Computed values

We ran DFT (r2SCAN) on KIr2P2F [I4/mmm] and found that its V/N is 23.1 Å³ per atom.

When tetragonal GeSe2 [#137] is calculated with r2SCAN+rVV10, the V/N is 26.1 Å³ per atom.

We ran DFT (r2SCAN) on orthorhombic Cd6W5V5Ti2 [#51] and found that its ρ_calc is 10.55 g/cm3, its decomposition energy (negative if stable) is 33 meV atom⁻¹, its E_coh per atom is 4.42 eV per atom and its electronic DOS g(EF) is 0.70 per eV per atom.

When the (0001) surface of CsTh2Te3 [P63/mmc] is calculated with DFT (r2SCAN), the vacuum work function is 1.71 eV.

We ran r2SCAN+rVV10 on tetragonal SnCaTeSe [#123] and found that its ρ_calc is 5.16 g/cm3, its decomposition energy (negative if stable) is 98 meV atom⁻¹ and its E_coh per atom is 3.92 eV per atom.

We ran r2SCAN+rVV10 on orthorhombic Cr2KTe4 [#59] and found that its heat of formation is -0.64 eV per atom.

We ran DFT (r2SCAN) on triclinic Ga3ZnHgAs3Se2 [#1] and found that its modulus of elasticity in shear is 34 GPa and its tensile modulus is 86 GPa.

When MgIn2SiAs4 [I-42m] is calculated with G0W0 from r2SCAN (with r2SCAN's spin-orbit coupling added), the computed lowest direct G₀W₀ quasiparticle gap including SOC is 1.46 eV and the computed ΔEg (direct minus fundamental, SOC-corrected G0W0) is 0.00 eV.

We ran DFT (r2SCAN) on trigonal RhPdTe2 (01-11) [#164] and found that its specific surface energy is 0.50 J m⁻².

When orthorhombic NbTi4ZrRbSi10As2 [#25] is calculated with DFT (r2SCAN), the modulus of elasticity in shear is 66 GPa and the tensile modulus is 162 GPa.

When monoclinic HgCu2SiSeS3 [#8] is calculated with DFT (r2SCAN), the formation energy E_f of the most favorable swap defect between two different elements is 0.37 eV.

We ran DFT (r2SCAN) on the (110) surface of Hf5BN4 [I4/m] and found that its specific surface energy is 2.14 J m⁻².

When orthorhombic PtK2S [#63] is calculated with hybrid DFT (HSE06), the heat of formation is -0.82 eV per atom.

We ran DFT (r2SCAN) on Sc11ThN12 [P4/mmm] and found that its ρ_calc is 5.13 g/cm3, its decomposition energy (negative if stable) is 67 meV atom⁻¹, its E_coh per atom is 6.56 eV per atom and its electronic DOS g(EF) is 0.09 per eV per atom.

When BaLa5Al2N2 [P4/mmm] is calculated with DFT (r2SCAN), the ρ_calc is 5.49 g/cm3, the decomposition energy (negative if stable) is 72 meV atom⁻¹, the E_coh per atom is 4.62 eV per atom and the electronic DOS g(EF) is 0.48 per eV per atom.

When monoclinic GaCsTe2 [#15] is calculated with DFT (r2SCAN), the V/N is 42.0 Å³ per atom.

When rhombohedral Ti14SnV8CH3Se42 [#146] is calculated with r2SCAN+rVV10 (remark: the magnetic order is undecided), the magnetic moment is 0.09 μB/atom.

When HgSn3SbAs [P21/m] is calculated with r2SCAN+rVV10, the heat of formation is 0.03 eV per atom.

We ran r2SCAN+rVV10 on monoclinic Hg3Se2S [#9] and found that its incompressibility is 56 GPa.

We ran DFT (r2SCAN) on tetragonal Ag2WV4Ti (001) [#129] and found that its vacuum work function is 4.39 eV.

When orthorhombic WB2 (210) [#59] is calculated with DFT (r2SCAN), the specific surface energy is 3.47 J m⁻².

We ran DFT (r2SCAN) on Zn4PSe2I [I-42m] and found that its heat of formation is -0.63 eV per atom.

When tetragonal ZnK2SiSe4 [#121] is calculated with DFT (r2SCAN), the incompressibility is 27 GPa.

When CsRbCa2TiTa2O10 [P21] is calculated with DFT (r2SCAN), the modulus of elasticity in shear is 43 GPa and the tensile modulus is 104 GPa.

We ran r2SCAN+rVV10 on tetragonal AlAs [#136] and found that its heat of formation is -0.53 eV per atom. Experimentally, AlAs (zincblende, F-43m) has a formation enthalpy of -116.3 kJ/mol, or -0.6027 eV/atom (300 K).

We ran r2SCAN+U on rhombohedral Ti6Mg2Ba2Li6O19 [#148] and found that its modulus of elasticity in shear is 63 GPa and its tensile modulus is 160 GPa.

We ran DFT (r2SCAN) on tetragonal CoTbSi3 [#107] (remark: 4f moments left out) and found that its magnetic moment is 0.00 μB/atom.

We ran DFT (r2SCAN) on Ga5V5O20·H2O [P1] and found that its V/N is 17.0 Å³ per atom.

When the (001) surface of La6Cu5Sb8 [P2221] is calculated with DFT (r2SCAN), the specific surface energy is 0.93 J m⁻².

We ran DFT (r2SCAN) on Ba4ZnO [Cmcm] and found that its magnetic moment is 0.00 μB/atom.

When hexagonal V6Ba10O25 [#174] is calculated with DFT (r2SCAN), the modulus of elasticity in shear is 26 GPa and the tensile modulus is 68 GPa.

When tetragonal Ti4PtO10 [#88] is calculated with DFT (r2SCAN), the heat of formation is -2.71 eV per atom.